{"compound": "Au-Cu-Sn compound Au2CuSn", "space_group": "R3m", "system": "substitutional palladium on the gold site (10-fold site), 1/16 substitution", "method": "r2SCAN", "electronic density of states near the Fermi level (within about 0.4 eV) [states/eV per atom]": 0.327}
{"compound": "barium calcium iridium oxide (Ba3CaIr2O9)", "space_group": "P-3m1", "system": "neutral nitrogen in an interstitial position, supercell size: 30 atoms", "method": "LDA", "electronic density of states near the Fermi level (within about 0.4 eV) [states/eV per atom]": 0.563, "spin polarization near the Fermi level [%]": -1.09, "total magnetization of the cell [μB]": 0.697, "highest spin magnetic moment among all atomic sites [μB]": 0.520}
{"compound": "Ca-Co-In-Sn compound Ca3CoIn3Sn2", "space_group": "P-62m", "method": "PBEsol", "electronic density of states near the Fermi level (within about 0.4 eV) [states/eV per atom]": 0.498}
{"compound": "Ba5Ga5Sn", "space_group": "P-6m2", "method": "r²SCAN+SOC", "electronic density of states near the Fermi level (within about 0.4 eV) [states/eV per atom]": 0.361}
{"compound": "ruthenium platinum nickel silicide (RuPtNi2Si8)", "space_group": "P-1", "system": "substitutional cobalt on the nickel site, 1/6 substitution", "method": "BEEF-vdW", "electronic density of states near the Fermi level (within about 0.4 eV) [states/eV per atom]": 0.247}
{"compound": "lanthanum palladium bismuth antimonide (La2Pd4BiSb3)", "space_group": "P-4m2", "system": "substitutional gold on the palladium site (site 2 of 3), 1/16 substitution", "method": "HSE06", "electronic density of states near the Fermi level (within about 0.4 eV) [states/eV per atom]": 0.335}
{"compound": "Sc-Ru-Ga compound ScRuGa5", "space_group": "P4/mmm", "method": "HISS", "electronic density of states near the Fermi level (within about 0.4 eV) [states/eV per atom]": 0.294}
{"compound": "Co5Ge3", "space_group": "P63/mcm", "system": "Zn substituting for Ge, 1 in 12", "method": "r2SCAN", "electronic density of states near the Fermi level (within about 0.4 eV) [states/eV per atom]": 0.505, "spin polarization near the Fermi level [%]": -38.45, "total magnetization of the cell [μB]": 24.34, "highest spin magnetic moment among all atomic sites [μB]": 1.550}